Simulation summary

Within DFT-PBEsol, CaLi4P2 (R-3m) is found to have a calculated band gap of 0.97 eV.

Within vdW-DF-C09, α-Ta₂C (P3̄m1) (+3% biaxial strain in the (11-20) plane, other dimensions held) is found to have a calculated band gap of 0.00 eV. In experiments on unstrained Ta2C (P-3m1), the band gap is 0 eV (a metal, no gap).

Within PBEsol+DMFT, GaFe₄Hf₅ (P4/mmm) is found to have a calculated band gap of 0.00 eV.

Sn2BiTeSe3 (C2) was studied in DFT-PBEsol, where its calculated band gap equals 0.00 eV.

NiHfC₂ (P4/nmm) was studied in rev-vdW-DF2, where its calculated band gap equals 0.00 eV.

KMoOsO6 (P312) (on the lattice of KCrOsO6) was studied in DFT-HSE06, where its calculated band gap equals 1.54 eV.

Within PBE0, MgZrF6 (P4/mmm) (+2.4% biaxial strain in the (001) plane) is found to have a calculated band gap of 2.59 eV.

SnHgSr₂ (P4/mmm) (P4/mmm order with 33% unlike pairs) was studied in DFT-HSE06, where its calculated band gap equals 0.00 eV.

Within optPBE-vdW, Pt₂ZrVS₈ (P3m1) is found to have a calculated band gap of 0.00 eV.

Within DFT-HSE06, C₆H₁₄F₂N₂O₁₀Sn₂ (P1̄) (at 2 GPa) is found to have a calculated band gap of 3.76 eV.

Pd₅Ti₃ (P4/mmm) (at 10 GPa) was studied in HSE12s+SOC, where its calculated band gap equals 0.00 eV.

CrBiCl₆ (C2) (spins up-up-down) was studied in rVV10, where its calculated band gap equals 1.70 eV.